the (110) AgInSn surface (No. 216) (film 9.3 angstroms in thickness) was studied in HSE06 hybrid DFT (remark: doubtful: it includes the strain energy of another functional's geometry), where its surface energy equals 0.5 J/m2.
Within HSE06 hybrid DFT, the (100) GaMnNiPd surface (No. 119) (film 3.8 angstroms in thickness) (remark: doubtful: it includes the strain energy of another functional's geometry) is found to have a surface energy of 1.4 J/m2.
Cu substituting for Ni (Cu_Ni) in NiRh₇ (No. 225) (1-in-4 replacement) was studied in HSE06 hybrid DFT (remark: doubtful), where its substitution energy equals 0.4 eV.
SrMg11Pt (C2/m) was studied in HSE06 hybrid DFT, where its density of states within about 0.4 eV of the Fermi level equals 0.429 states/eV per atom.
Zn substituting for Ca (Zn_Ca) in cotunnite-type CaF₂ (1-in-8 replacement) was studied in HSE06 hybrid DFT, where its lattice constant a equals 5.989 Å, its lattice constant b equals 3.640 Å, its lattice constant c equals 6.854 Å, its mean distance from the doped site to its 7 nearest neighbours equals 2.267 Å and its change in volume per atom equals -1.004 %.
Within GGA-PBEsol, the (112̄0) B₃Ir surface (No. 194) (film 5.8 angstroms in thickness) is found to have a surface energy of 2.2 J/m2.
the (100) Ni₂Si₂Zr surface (No. 129) (film 7.6 angstroms in thickness) was studied in GGA-PBEsol, where its surface energy equals 2.2 J/m2.
Zn substituting for Al (Zn_Al) in a sheet of AlCl₃ (1-in-8 replacement) was studied in r2SCAN meta-GGA, where its theoretical widest gap near the Fermi level equals 5.837 eV and its theoretical gap between filled and empty levels equals 0.000 eV.